Simulation summary

amorphous InGaZnO4 of low density (4.75 g/cm³), O atom (bonded to 2 In and 2 Zn; 3.76 Å from the defect) at interstitial H (charge +1; as a hydroxyl; nearest metals In at 2.6 Å, In at 2.6 Å, Ga at 2.8 Å, Zn at 3.4 Å and In at 3.5 Å) | LAK on r2SCAN geometries (remark: such values missed their lab check; a learned potential made the glass) | quadrupole coupling C_Q of ¹⁷O 2.46 MHz